- VRu, (110)-oriented slab, thickness ~8 Å, Fe replacing the outermost Ru atoms: PBEsol+DMFT calculated electronic band gap 0.00 eV
- RhNiAl2 in Fm-3m, (110) surface, 8.3 Å film: HSE06 hybrid DFT calculated electronic band gap 0.00 eV